Computed values

crystal & space group & theory & highest directional linear thermal expansivity at T = 300 K calculated with HSE06 [ppm/K] & largest absolute linear thermal expansion coefficient at 300 K (HSE06) [ppm/K] \\
\hline
ordered Ga$_{0.25}$Al$_{0.75}$N & P$\bar{4}$3m, no. 215 & first-order quasi-harmonic phonons in HSE06 (with r2SCAN's k-mesh correction) & 3.1 & 3.1 \\
Mg$_{4}$P$_{6}$N$_{12}$Te & I$\bar{4}$3m, no. 217 & first-order quasi-harmonic phonons in HSE06 (with r2SCAN's k-mesh correction) & 2.4 & 2.4 \\
GaSiPN$_{4}$ & R$\bar{3}$, no. 148 & first-order quasi-harmonic phonons in HSE06 (with r2SCAN's k-mesh correction) & 2.4 & 2.4 \\